IrCo$_6$ in #12 was studied in DFT (r2SCAN), where its V/N equals 12 Å^3/atom.

CoGaSb2 in Pm was studied in r2SCAN+rVV10, where its V/N equals 23 Å^3/atom.